DFT (PBEsol) predicts that TaNbMo6 [P4/mmm, No. 123] has a mass per unit volume of 10.88 g/cc, an average distance from each atom to its closest neighbor of 2.630 Å, a length of lattice vector a of 3.719 Å, a unit-cell parameter c of 9.371 Å and a mean distance between the molybdenum site and the 12 closest atoms of 2.871 Å. DFT (PBE) predicts that Ta2Se5 [I4/mmm, No. 139] has a density of states N(E) averaged over approximately EF ± 0.2 eV of 0.512 states/eV per atom.